rutile titanium(IV) oxide [#136], -2% [100] uniaxial strain / GFN1-xTB (tight binding) / E_strain 1.591 meV atom⁻¹ / uniaxial normal stress (compression negative) -2.737 GPa
cubic ScIn3N4 [#221], under biaxial strain of -1.5% in the (001) plane / MACE-MPA-0+D3(BJ) (machine-learned potential) / E_strain 6.122 meV atom⁻¹ / ⟨σ∥⟩ (tension positive) -5.466 GPa